Within LDA, tetragonal Ti5Te4(101) surface in I4/m, no. 87 (3.4 Å thick) is found to have a density of states within about 0.2 eV of the Fermi level of 1.009 states/eV per atom.
A neutral Pd_i center in hexagonal YPd2Sn in P63/mmc, no. 194 (32-atom supercell, elemental reference states) was studied in r²SCAN, where its formation energy equals -0.16 eV.
Within rVV10, rhombohedral InBi2Se4 in R-3m, no. 166 is found to have a formation energy of -0.38 eV/atom.
Within r²SCAN, trigonal Sc3FeIn3Ge2 in P31m, no. 157 is found to have a density of states within about 0.4 eV of the Fermi level of 0.380 states/eV per atom.